Simulation summary

BaPd₂Si₂ in P4/mmm | DFT-r2SCAN | ρ: 6.70 g cm⁻³ | energy relative to the most stable decomposition products: 121 meV/atom | cohesive energy (E_coh): 4.56 eV atom⁻¹ | DOS at EF: 0.36 per eV per atom